First-principles data

compound & symmetry & method & remark & energy of mixing from PbHg2ZnTe4 and PbHg2ZnS4 in the Pmm2 structure [meV/atom] \\
\hline
orthorhombic PbHg$_{2}$ZnTe$_{2}$S$_{2}$ & Pmm2, orthorhombic & PBE0 & doubtful: the cell and its end members may not have kept one structure & 66.63 \\